Computed values

r²SCAN+U gives bismuth manganese iron oxide (Bi$_{2}$MnFeO$_{6}$) [Pc, #7] a net magnetic moment μ of 0.00 μ_B/atom.
r2SCAN predicts that anti-K2NiF4-type Bi$_{2}$Ca$_{4}$O has a crystal density of 5.33 g/cm3, a signed distance to the hull of all other phases (positive above) of -73 meV atom⁻¹ and an E$_{coh}$ of 3.98 eV atom⁻¹.
r²SCAN+rVV10 with independent particles and G0W0's gap predicts that In$_{2}$Ag$_{2}$GeS$_{6}$ [Cc, #9] (gap: G0W0, wavelength: 589, thickness: 500) has a polarization anisotropy of the absorption onset of 0.10 eV, an absorption coefficient at 589 nm of 0.00 per μm, a photovoltaic efficiency limit for an absorber thickness of 500 nm of 12.4 % and an independent-particle electronic dielectric constant of 5.87.
r²SCAN+U gives magnesium titanium technetium oxide (Mg$_{2}$TiTcO$_{6}$) [R3, #146] an enthalpy of formation of -2.74 eV atom⁻¹.